First-principles data

GGA-PBEsol predicts that Ca₈Mg₅Zn [Cmmm] (pressure: 1 GPa) has a density of states within about 0.4 eV of the Fermi energy of 0.795 states/eV per atom.
GGA-PBEsol predicts that La4Ir3Zn [Pmm2] (+3% uniaxial strain along [100]) has a computed bandgap of 0.0 eV.
GGA-PBEsol predicts that Ti₂NbCu₆ [P6/mmm] (pressure: 4.5 GPa) has a volume of 13 A^3/atom.
HSE predicts that Pb₅S₂Se₂Te [C2/m] (-2.25% uniaxial deformation along [010]) has a volume of 29 A^3/atom.
r2SCAN+D3(BJ) predicts that IrTeBr [C2/m] has a density ρ of 8.739 g/cm3, a mean nearest-neighbor separation of 2.601 Å, a unit-cell edge length b of 3.796 Å, a length of lattice vector c of 6.845 Å, a cell angle beta (conventional cell) of 118.7 degrees and a mean Ir-site bond distance (CN = 6) of 2.621 Å.
TM predicts that UCoGa₅ [P4/mmm] has a computed bandgap of 0.0 eV. As measured, it has a band gap of 0 eV (a metal, no gap).
SG4 gives Rb2CaSn2Se4 [C2/m] (remark: doubtful: it includes the strain energy of another functional's geometry) a heat of formation of -1.0 eV/atom.
r²SCAN gives ZrW₂CrC₄ [R3m] a volume of 11 A^3/atom.